Calculations on tetragonal CuZnCdInS₄ in I-4, #82 with DFT (LDA) (remark: doubtful: it includes the strain energy of another functional's geometry) yield an alloy formation enthalpy from the I-42m parent compounds CuCd₂InS₄ and CuZn₂InS₄ of -0.253 meV per atom.